First-principles data

crystal; symmetry; theory; remark; result
Li2SrSnTeSe3; Cm; r2SCAN+D3(BJ)-ATM; -; harmonic mean of the directional hole effective masses 0.686 m0
CdSr₄O₅; I4/mmm, #139; PBEsol+D3(BJ); doubtful; harmonic mean of the directional hole effective masses 0.889 m0
Zn₃BeMg₂Te₆; P3m1, #156; LDA; -; harmonic mean of the directional hole effective masses 0.277 m0
ordered InSe₀.₅S₀.₅; Pmn2₁, #31; PBEsol; doubtful: it relaxed to a cell whose proportions differ from the given one's by over 8%; "harmonic mean of the directional hole effective masses 0.287 m0; isotropic shear modulus μ (Hill approximation) 19.90 GPa; Hill-averaged Young's modulus 49.64 GPa; ν_VRH 0.247; polycrystalline longitudinal sound velocity 3.198 km/s"
InCsS₂; R3̄m, #166; LDA; -; "harmonic mean of the directional hole effective masses 0.646 m0; isotropic shear modulus μ (Hill approximation) 24.56 GPa; Hill-averaged Young's modulus 63.88 GPa; second-order elastic constant C11 80.91 GPa; second-order elastic constant C12 39.13 GPa"
Ga₂SrBa₂O₆; C2/m, #12; PBEsol; doubtful; harmonic mean of the directional hole effective masses 1.402 m0
InAg₄La; F4̄3m, #216; HSE06; doubtful: the gap is so narrow that the bands may be inverted; harmonic mean of the directional hole effective masses 0.178 m0
ordered Ga₀.₆₂₅Al₀.₃₇₅Sb; Amm2, #38; r2SCAN; -; harmonic mean of the directional hole effective masses 0.117 m0